Calculations on an isolated pair of neutral Mo and Hf atoms (lowest electronic state found, relative to the separate atoms) with scalar-relativistic MP2 (remark: not checked against measurements; lacks spin-orbit coupling, which matters here; far from CCSD(T), as second order isn't enough) yield a V(r = 1.4 Å) of 21.70 eV, a V(r = 1.5 Å) of 9.970 eV, a V(r = 1.6 Å) of 2.930 eV and a V(r = 2 Å) of -4.043 eV.

With TASK, we obtain for an O vacancy near the interface of amorphous SiO2 on β-Ga2O3(-201) (1.4 Å into the amorphous SiO2 from interface 1, at a site bonded to 2 Si) (remark: one site in one model; shallow levels aren't counted) a stable charge with the Fermi level at the VBM of β-Ga2O3 of 2 e and a stable charge with the Fermi level at the CBM of β-Ga2O3 of 0.00 e.

With HSE06-D3(BJ)//r2SCAN+rVV10, we obtain for the reaction Si2H6(g) + H* → SiH3* + SiH4(g) (exchange with a surface group; the molecule's Si atom gives one of its own H atoms to the leaving group, and takes the surface's) at a surface Si atom on H-passivated Si(001)-(2×1) with +1.5% biaxial in-plane strain (periodic surface cell, 2.44 nm²) (remark: not checked against measurements) a transition-state energy relative to the adsorbed state of 1.89 eV, a relative energy of the transition state (zero = separated reactants) of 1.35 eV, an Eb,rev from an intermediate state of 1.96 eV and an overall kinetic barrier for reaction and desorption (largest cumulative climb between any state and a later one) of 1.89 eV.

Calculations on the polar dissociation of an isolated SrBr2 molecule to SrBr⁺ and Br⁻ by electron impact with CCSD(T)//ωB97X-D3(BJ) (remark: not checked against measurements) yield a thermochemical threshold Eth(0 K) of 6.65 eV.

Calculations on (diisopropylamino)silane adsorbed on bare Ru(0001) slab (simulation cell cross-section 1.01 nm²) with transition-state theory on rev-vdW-DF2//r2SCAN+rVV10 (remark: this method missed its lab check on desorption; a lower, reacted state exists) yield an Arrhenius activation energy of molecular desorption at 250 °C of 0.82 eV, a log10 of the molecular desorption rate constant in s⁻¹ at 150 °C of 8.2, a log10 of the molecular desorption rate constant in s⁻¹ at 250 °C of 10.1, a log10 of the molecular desorption rate constant in s⁻¹ at 350 °C of 11.4 and a log10 of the molecular desorption rate constant in s⁻¹ at 450 °C of 12.2.

With ωB97M-V//ωB97X-D3(BJ), we obtain for the gas-phase reaction e + SbO2Cl → SbO2 + Cl⁺ + 2e (remark: not checked against measurements) a thermochemical threshold Eth(0 K) of 15.41 eV.

Calculations on the etch step (*Ge)GeI3 → *GeI + GeI2(g) (GeI2 leaving) on Ge(111) with a single hydrogen atom chemisorbed on each first-layer germanium atom (supercell cross-section 1.25 nm²) with r2SCAN+rVV10 (remark: not checked against measurements) yield a reaction energy (to the adsorbed products, before desorption) of 0.35 eV.

With r2SCAN+rVV10, we obtain for perovskite-type SrTiO3 ((111) film clamped to the lattice of BaSnO3, space group Cc, pseudocubic axes a ≤ b ≤ c) (remark: not checked against measurements; the cell is polar, so this may be a frozen ferroelectric's response; omits the quantum motion that keeps real SrTiO3 non-polar) an ionic dipole moment per unit volume from formal charges of 38.2 μC/cm².

With r2SCAN-D4//ωB97X-D3(BJ), we obtain for the gas-phase dissociation Hf(NMe2)3(NEtMe) → Hf(NMe2)3 + NEtMe (remark: not checked against measurements) a BDE(0 K) of 3.84 eV.

Calculations on an O atom (neighbours Ga at 1.89 Å (which has 4 O), In at 2.10 Å (4 O), In at 2.14 Å (3 O); 2.63 Å from the defect) at an O vacancy holding one H (charge 0; as H on metal; the missing O was bonded to 2 In and 1 Ga; nearest metals Ga at 1.6 Å, In at 2.3 Å, In at 3.2 Å, Ga at 3.3 Å and In at 3.6 Å) in underdense amorphous InGaZnO4 of density 4.75 g/cm³ with LAK on r2SCAN geometries (remark: not checked against measurements; a learned potential made the glass; this form is never the stable one in HSE06) yield an isotropic component of the ¹⁷O hyperfine tensor of -109 MHz, a principal ¹⁷O HFCC (smallest in magnitude) of -97.0 MHz, a ¹⁷O hyperfine principal value (intermediate in magnitude) of -98.0 MHz and a largest-magnitude principal value of the ¹⁷O hyperfine tensor of -131 MHz.

With HSE, we obtain for an O vacancy near the interface in HfO2/SiO2/Si(001) (0.1 Å into the amorphous SiO2 from interface 1, the upper (001) face of Si against SiO2, at a site bonded to 2 Si, Fermi level at the VBM of Si, against O2 molecules) (remark: one site in one model; not checked against measurements) a ΔEf, charge state 0 of 4.45 eV, a ΔEf, charge state -1 of 7.58 eV and a ΔEf, charge state -2 of 9.08 eV.

Calculations on gaseous cyclo[CH2CH2CH2CHCH] (10 Pa diluted in 100 Pa N2) with unimolecular rate theory on ωB97M-V//PBE0-D3(BJ) (remark: this method missed its lab check on main-group rates; faster routes may be missing) yield a log10 of the total first-order rate constant for one-step unimolecular decomposition, in s⁻¹, at 100 °C of -21.9, a log10 of the total first-order rate constant for one-step unimolecular decomposition, in s⁻¹, at 200 °C of -14.6, a log10 of the total first-order rate constant for one-step unimolecular decomposition, in s⁻¹, at 300 °C of -9.8, a log10 of the total first-order rate constant for one-step unimolecular decomposition, in s⁻¹, at 400 °C of -6.4 and a T at which k_uni,tot = 0.01 s⁻¹ (one-step decomposition) of 600 °C.

With r²SCAN, we obtain for an O atom (bonded to 3 Ga; 3.87 Å from the defect) at an O vacancy holding one H (charge -1; as H on metal; the missing O was bonded to 3 Ga; nearest metals In at 1.6 Å, Zn at 1.7 Å, In at 2.6 Å, Ga at 2.7 Å and Zn at 3.9 Å) in amorphous In-Ga-Zn oxide (In:Ga:Zn = 1:2:1) (remark: not checked against measurements; a learned potential made the glass; metals trap two of the electrons, and in HSE06 such forms are almost never as stable as charge +1; without the cell's charged background, about 0.2 eV higher per unit of positive charge; with the core hole its sign may differ) an initial-state O 1s core-level shift (CLS) from the mean O binding energy in the defect-free film of 0.54 eV and an initial-state ΔBE(O 1s) vs. the same atom without the defect of 0.28 eV.

With ωB97M-V//ωB97X-D3(BJ), we obtain for gaseous SbMe2(NCO) (name: (isocyanato)dimethylantimony) a change in cation energy upon geometry optimization from the neutral structure of -0.44 eV.

With r2SCAN+rVV10, we obtain for a single Rh adatom on Rh(111) with a quarter monolayer of C (remark: not checked against measurements; the slab's magnetism may be an artefact; the added element's arrangement is assumed) an Ea for hopping along the fast-diffusion direction of 1.432 eV.

With RPBE on r2SCAN+rVV10 geometries, we obtain for one Al adatom on free-standing monolayer 1H-MoS2 with two S vacancies, one per face at the closest possible separation, under 2% biaxial tensile strain (remark: the same calculation in r2SCAN+rVV10 missed its lab check) an Eb at the lowest-energy site, relative to the free atom (positive = bound) of 2.07 eV, a saddle-point energy for permeation relative to the free atom of -0.17 eV, an energy relative to an adatom on the pristine sheet at its deepest site of -0.78 eV and an energy of the penetration transition state referenced to the adatom on the pristine sheet of 1.13 eV.